α-quartz SiO2 [P3221], P on O's site, charge -1, C1 symmetry | HSE06 at r2SCAN's lattice | mean separation of the defect's phosphorus atom from 2 neighbouring silicon atoms 2.092 Å